RPBE predicts that the fault into which the 1/2[1 -1 1] APB on (1 1 0) relaxes in CsCl-type RhAl (final fault vector about [0.7 -0.7 0.5]) (remark: not checked against measurements; it slid to another displacement vector as it relaxed) has an anti-phase boundary energy (APBE) of 0.598 J/m2.